r2SCAN run on CoRu3 (P63/mmc) finished: net magnetic moment = 0.00 μB per atom
r2SCAN run on Y₂Fe₃Os (R3̄m, #166) (remark: the magnetic order is undecided) finished: net magnetic moment = 0.00 μB per atom
r2SCAN+rVV10 run on BaZnSi3 (Pnma) finished: net magnetic moment = 0.00 μB per atom
r2SCAN run on CaCoCrVSe₆ (P1, #1) (remark: the magnetic order is undecided) finished: net magnetic moment = 0.60 μB per atom